Simulation summary

Crystal, System, Theory, Remark, Result
clean (100) surface of silicon with p(2×2) ordering of buckled dimers, "F atom (bonded to Si, and to Si of the surface) of intact adsorbed SiMe3F, coverage = 0.85/nm2", r2SCAN+rVV10, "at best metastable, as a reacted form is lower", length of the F–Si bond 1.70 Å; F–Si bond length to the surface 1.96 Å; vertical position with respect to the top non-H surface atom prior to adsorption 1.2 Å
4H-silicon carbide, "F_C–Si_C pair, 4H host, C1-symmetric defect of net charge +3", DFT (r2SCAN), the structure may be metastable in r2SCAN, smallest bond length r(F–Si) at the defect centre 1.807 Å; net spin magnetic moment 0 μB
a-SiO2 (4.1 F/nm²), "surface F atom (bonded to Si, and to Hf of the adsorbate; 0.5 Å below the adsorbate-free surface's top heavy atom) beside intact adsorbed HfCl4, coverage = 0.69/nm2", r2SCAN+rVV10, "one small patch, and a learned potential made the glass; the surface is metastable, as it has a lower form", length of the F–Si bond 1.58 Å; length of the F-Hf bond to the adsorbed species 2.71 Å